## monolayer MoS2 capped with amorphous HfO2, S atom (bonded to 3 Mo at 2.35 to 2.37 Å; 3.1 Å from the defect's centre; 1.5 Å into the monolayer MoS2 from the other interface) at an S vacancy (charge -2; spin moment 2 μB; 1.5 Å into the monolayer MoS2 from the interface) in a stack
PBEsol ΔSCF on HSE06+D3(BJ) geometries results
remark: atoms' shifts narrowly missed their lab check; one small model of the interface
contribution of initial-state effects to the sulfur 2p XPS shift compared with the same atom without the defect: -1.00 eV
S 2p chemical shift due to final-state effects, relative to the same atom in the defect-free system: 0.17 eV